{"compound": "ScIn2GaN4", "space_group": "P3m1", "system": "at 2.5 GPa", "method": "GGA-PBE", "change in volume [%]": -1.782}
{"compound": "GaAlB2N4", "space_group": "P-6m2", "system": "at 2 GPa", "method": "PBE+D3(BJ)", "change in volume [%]": -5.635}
{"compound": "K2ZrMoO6", "space_group": "P4/mmm", "system": "at 2 GPa", "method": "r2SCAN meta-GGA", "change in volume [%]": -1.200}
{"compound": "W3MoO12", "space_group": "I4mm", "system": "at 3 GPa", "method": "GGA-PBEsol", "change in volume [%]": -1.710}
{"compound": "ordered Sn0.25Si0.75", "space_group": "P3m1, no. 156", "system": "pressure: 3 GPa", "method": "GGA-PBEsol", "change in volume [%]": -3.645}
{"compound": "anti-ThCr2Si2-type BiEr2O2", "system": "pressure: 12 GPa", "method": "GGA-PBEsol", "change in volume [%]": -14.26}
{"compound": "BaSrZr2S6", "space_group": "P-6m2", "system": "at 8 GPa", "method": "GGA-PBE", "change in volume [%]": -12.95}
{"compound": "Ti2BiLuO6", "space_group": "P4/mmm, no. 123", "system": "pressure: 4 GPa", "method": "DFT-LDA", "change in volume [%]": -1.900}
{"compound": "PtSn2S4Se2", "space_group": "P3m1, no. 156", "system": "pressure: 3 GPa", "method": "PBE+D3(BJ)", "change in volume [%]": -6.918}
{"compound": "HfTiN2", "space_group": "P4/mmm", "system": "at 4 GPa", "method": "GGA-PBEsol", "change in volume [%]": -1.332}
{"compound": "CrMo2TaN4", "space_group": "P3m1, no. 156", "system": "pressure: 3 GPa", "method": "GGA-PBEsol", "remark": "doubtful", "change in volume [%]": -0.799}
{"compound": "Bi2PbTe4", "space_group": "I-4m2, no. 119", "system": "pressure: 1.5 GPa", "method": "GGA-PBE", "change in volume [%]": -3.960}